{"compound": "t-Hf0.5Zr0.5O2 (001) slab in vacuum (P42/nmc, 2 cation layers)", "system": "hkl in the 3.6 × 3.6 × 5.2 Å cell setting, plane-by-plane Hf/Zr alternation, pristine surfaces, symmetry enforced", "method": "one-shot HSE06 on r²SCAN+rVV10 orbitals and geometries", "remark": "not checked against measurements", "energy of the crystal that it was cut from relative to the bulk monoclinic (P21/c) phase [meV per cation]": 125.5}
{"compound": "unsupported 3-cation-layer (001) slab cleaved from ferroelectric o-HfO2 (Pca21)", "system": "c as the polar axis, unpassivated", "method": "r²SCAN on r²SCAN+rVV10 geometries", "remark": "not checked against measurements", "energy of the crystal that it was cut from relative to the bulk monoclinic (P21/c) phase [meV per cation]": 61.7}
{"compound": "a free-standing (110) film of 8 cation layers cut from polar orthorhombic (Pca21) ZrO2", "system": "polar axis c, with 3 × (O replaced by 2 F) on each face per 37 Å² cell", "method": "PBEsol on r²SCAN+rVV10 geometries", "remark": "not checked against measurements", "energy of the crystal that it was cut from relative to the bulk monoclinic (P21/c) phase [meV per cation]": 52.3}